r2SCAN+rVV10 predicts that Mo(CO)6 adsorbed on a full inhibitor layer of acetic acid (bound by AcOH → C2H3O2* + ½ H2; 7.4 per nm²), less one molecule per cell, on W(110) (clean surface) (1.48 nm² surface unit cell) has a d_min(O_molecule–H_inhibitor) of 2.63 Å, a h(Mo) of the precursor above the uppermost heavy atom of the unperturbed layer of 4.4 Å and a Bader net charge of the adsorbate of -0.13 e. r2SCAN+rVV10 predicts that Hf(NO3)4 adsorbed on a full inhibitor layer of butanethiol (bound by BuSH → C4H9S* + ½ H2; 6.1 per nm²) on Cu(111) (clean surface) (1.48 nm² surface unit cell) has a d_min(O_molecule–H_inhibitor) of 2.61 Å, a h(Hf) of the precursor above the uppermost heavy atom of the unperturbed layer of 4.0 Å and a Bader net charge of the adsorbate of -0.33 e. r2SCAN+rVV10 gives bis(acetylacetonato)dioxomolybdenum adsorbed on a full inhibitor layer of butanethiol (bound by BuSH → C4H9S* + ½ H2; 5.9 per nm²), less one molecule per cell, on bare Mo(110) (1.54 nm² cell) a d_min(O_molecule–H_inhibitor) of 2.39 Å, a h(Mo) of the precursor above the uppermost heavy atom of the unperturbed layer of 1.7 Å and a Bader net charge of the adsorbate of -0.34 e. r2SCAN+rVV10 gives RuO4 adsorbed on a full inhibitor layer of ethanol (bound by EtOH → C2H5O* + ½ H2; 6.7 per nm²) on TiN (100), bare (1.78 nm² surface unit cell) (remark: its electronic state is in doubt; the adsorbed precursor is ionized, so this holds only at about one per cell) a d_min(O_molecule–H_inhibitor) of 2.35 Å, a h(Ru) of the precursor above the uppermost heavy atom of the unperturbed layer of 2.4 Å and a Bader net charge of the adsorbate of -0.59 e. r2SCAN+rVV10 gives tricarbonyl(trimethylenemethane)ruthenium adsorbed on a full inhibitor layer of pivalic acid (bound by tBuCOOH → C5H9O2* + ½ H2; 3.8 per nm²) on Ru(0001) (clean surface) (1.57 nm² surface unit cell) a d_min(O_molecule–H_inhibitor) of 2.54 Å, a h(Ru) of the precursor above the uppermost heavy atom of the unperturbed layer of 2.3 Å and a Bader net charge of the adsorbate of -0.02 e. r2SCAN+rVV10 gives MoOCl4 adsorbed on a full inhibitor layer of aniline (bound by aniline + OH* → C6H6N* + H2O; 4.5 per nm²), less one molecule per cell, on a-Al2O3 with a surface OH coverage of 7.2 per nm² (1.11 nm² surface unit cell) (remark: one patch of a glass that a learned potential made; the slab has a lower form) a d_min(O_molecule–H_inhibitor) of 2.02 Å, a nearest-neighbour distance from the molecule's Cl to surface Al of 2.40 Å, a h(Mo) of the precursor above the uppermost heavy atom of the unperturbed layer of -0.8 Å and a Bader net charge of the adsorbate of -0.86 e. r2SCAN+rVV10 predicts that Mo(CO)6 adsorbed on a full inhibitor layer of butyltrihydroxysilane (bound by Si(nBu)(OH)3 + NH2* → SiC4H11O3* + NH3; 3.4 per nm²) on amorphous Si3N4 with 4.3 NH2 and 4.3 NH per nm² (1.16 nm² cell) (remark: one patch of a glass that a learned potential made; the slab has a lower form) has a d_min(O_molecule–H_inhibitor) of 2.05 Å, a h(Mo) of the precursor above the uppermost heavy atom of the unperturbed layer of 1.8 Å and a Bader net charge of the adsorbate of -0.02 e. r2SCAN+rVV10 predicts that tris(acetylacetonato)ruthenium adsorbed on a full inhibitor layer of bis(dimethylamino)dimethylsilane (bound by SiMe2(NMe2)2 + H* → SiC4H12N* + C2H7N; 2.1 per nm²) on a-SiO2 with a surface OH coverage of 4.1 per nm² (1.45 nm² surface unit cell) (remark: crowded by its periodic images; one patch of a glass that a learned potential made; the slab has a lower form) has a d_min(O_molecule–H_inhibitor) of 2.24 Å, a h(Ru) of the precursor above the uppermost heavy atom of the unperturbed layer of 2.8 Å and a Bader net charge of the adsorbate of -0.01 e.